Computed values

| crystal | symmetry | system | theory | remark | result |
|---|---|---|---|---|---|
| Zn2AuSbO6 | P4_2/mmc, #131 | - | r2SCAN+rVV10 | - | volume per atom 12.7 Å³ per atom |
| indium tungsten oxide (In3WO6) | R3, #146 | - | r2SCAN+U | the magnetic order is undecided | net magnetic moment μ 0.00 μB/atom |
| Mg3Sn | I4/mmm | - | DFT (r2SCAN) | - | volume per atom 22.4 Å³ per atom |
| aluminum molybdenum nitride (AlMo2N5) | P6_3/mmc, #194 | - | DFT (r2SCAN) | - | net magnetic moment μ 0.00 μB/atom |
| ZnTi3V2N6 | Pc | - | DFT (r2SCAN) | - | ρ_calc 5.64 g/cm³; cohesive energy per atom 5.88 eV/atom |
| lanthanum platinum bismuth antimonide (La2PtBiSb) | P-6m2, #187 | - | r2SCAN+D4 | - | net magnetic moment μ 0.00 μB/atom |
| TeS2(40-1) surface | C2, #5 | - | r2SCAN+rVV10 | - | surface energy 0.22 J m-2 |
| strontium nickel oxide (Sr2NiO4) | I4/mmm, #139 | - | DFT (r2SCAN) | - | oxygen p-band centre (occupied states only) -1.87 eV |
| SrMn3O4 | P-43m | - | hybrid DFT (HSE06) | - | ΔEf -2.04 eV/atom |
| AgBBr4 | I-4 | - | DFT (r2SCAN) | - | shear modulus 5 GPa; E-modulus 12 GPa |
| Co-Ni compound Co3Ni | I4/mmm, #139 | (110) facet | DFT (r2SCAN) | - | surface energy 2.67 J m-2 |
| Ta3Cu | Pm-3n | - | DFT (r2SCAN) | - | ρ_calc 15.19 g/cm³; cohesive energy per atom 6.83 eV/atom; DOS at the Fermi level 1.264 per eV per atom |